r2SCAN+rVV10 run on isolated slab with 6 metal-atom layers built from bulk antipolar Pbca Hf0.5Zr0.5O2 in the (010) orientation, indexed on a 10.0 × 5.2 × 5.1 Å cell, Hf and Zr in alternate planes, with 2 × (O replaced by 2 F) on each face per 51 Å² cell (remark: not checked against measurements; the bare film is only metastable) finished: energy change from the bare film (per O replaced by 2 F, taking up HF and giving off H2O, negative if favorable) = -3.135 eV, change in ionisation energy from the bare film (from the bulk band edge, mean of both faces) = -0.33 eV
LDA on r2SCAN+rVV10 geometries run on free-standing (100) slab of cubic (Fm-3m) HfO2 with 6 cation layers, with 1 H2O taken up on each face per 25 Å² cell (remark: the same calculation in r2SCAN+rVV10 missed its lab check; the film left that phase as it relaxed, and what it became depends on the search; the bare film was held to its symmetry) finished: energy change from the bare film (per H2O taken up, negative if favorable) = -4.462 eV
one-shot HSE06 on r2SCAN+rVV10 orbitals and geometries run on polar o-phase (Pca21) ZrO2 (001) film with 12 layers of metal ions and vacuum on both sides, polar axis c, with 1 × (OH⁻ added on the positive face and H⁺ added on the negative face) per 27 Å² cell (remark: not checked against measurements; rough, as the bare film leaves this phase) finished: energy change from the bare film (per pair of charges put on the faces, taking up H2O, negative if favorable) = -0.546 eV